Formula & Functional & Average atomic basin volume of cerium from Bader analysis [Å³] & Average atomic basin volume of iron from Bader analysis [Å³] & Average atomic basin volume of boron from Bader analysis [Å³] & Average atomic basin volume of oxygen from Bader analysis [Å³] \\
\hline
huntite-type CeFe3B4O12 & r²SCAN+U & 17.3 & 7.6 & 1.5 & 13.3 \\